Calculated properties

| Compound | System | Functional | Remark | Result |
|---|---|---|---|---|
| SiMe3(NMe2) adsorbed on AlN(0001), with OH on three in four of the top Al atoms and H2O on the rest | non-dissociative adsorption, θ = 1.00 nm⁻² | r²SCAN+rVV10 | the slab has an unscreened polarization field; the surface is metastable, as it has a lower form | smallest H-acceptor separation among surface-donated O-H···N hydrogen bonds 2.02 Å; maximum change in Si–N bond length upon adsorption 0.031 Å; maximum change in C–N bond length upon adsorption 0.015 Å |
| amorphous Ga-Zn oxide (Ga:Zn = 5:1) | O atom (bonded to 2 Ga and 2 Zn; 3.20 Å from the defect) at interstitial H (charge +1; as a hydroxyl; nearest metals Ga at 2.3 Å, Zn at 2.4 Å, Zn at 2.8 Å, Ga at 3.0 Å and Ga at 3.3 Å) | LAK on r²SCAN geometries | such values missed their lab check; a learned potential made the glass | ¹⁷O C_Q -2.81 MHz |